{"compound": "the gas-phase protolysis SnCl2 + HI → SnClI + HCl", "method": "transition-state theory with Eckart tunneling on PBE0-D3(BJ)//ωB97X-D3(BJ)", "remark": "the same calculation in ωB97M-V missed its lab check on rates; overstated, as the saddle lies below the reactants", "log10 of the rate constant in cm³ molecule⁻¹ s⁻¹ (100 °C, high-pressure limit)": -10.0, "log10 of the rate constant in cm³ molecule⁻¹ s⁻¹ (200 °C, high-pressure limit)": -10.6, "log10 of the rate constant in cm³ molecule⁻¹ s⁻¹ (300 °C, high-pressure limit)": -10.9, "log10 of the rate constant in cm³ molecule⁻¹ s⁻¹ (400 °C, high-pressure limit)": -11.2}
{"compound": "low-density amorphous InGaZnO4 (4.75 g/cm³)", "system": "O atom (neighbours Ga at 1.82 Å (which has 4 O), Zn at 1.95 Å (4 O), In at 2.02 Å (6 O), In at 2.61 Å (6 O); 3.82 Å from the defect) at an O vacancy (charge +2; the missing O was bonded to 1 In, 1 Ga and 1 Zn; nearest metals Zn at 2.3 Å, In at 3.3 Å, Ga at 3.3 Å and In at 3.6 Å)", "method": "LAK with a full core hole on r2SCAN geometries", "remark": "such values missed their lab check; a learned potential made the glass", "shift of the onset of the O K-edge absorption (relative to the same atom without the defect) [eV]": 0.24, "shift of the centroid of the O K-edge absorption (relative to the same atom without the defect) [eV]": 0.12}
{"compound": "amorphous oxide of In and Zn in the atomic ratio 1:2", "system": "O atom (bonded to 3 In and 1 Zn; 3.25 Å from the defect) at interstitial H (charge +1; as a hydroxyl; nearest metals Zn at 2.4 Å, Zn at 2.4 Å, Zn at 2.5 Å, Zn at 2.6 Å and In at 2.8 Å)", "method": "r²SCAN", "remark": "not checked against measurements; a learned potential made the glass; without the cell's charged background, about 0.2 eV higher per unit of positive charge; with the core hole its sign may differ", "initial-state O 1s binding-energy shift (relative to its element's mean in the defect-free film) [eV]": -0.01, "initial-state O 1s binding-energy shift (relative to the same atom without the defect) [eV]": 0.06}
{"compound": "Ge(110), with one H on each top Ge atom, after replacing 8.8 H per nm² by Cl", "system": "removal of one surface atom as GeCl(g), 1.36 nm² cell", "method": "rev-vdW-DF2//r2SCAN+rVV10", "remark": "not checked against measurements; an upper bound", "removal energy (at the easiest site found, with any ligands taken from the surface) [eV]": 2.79}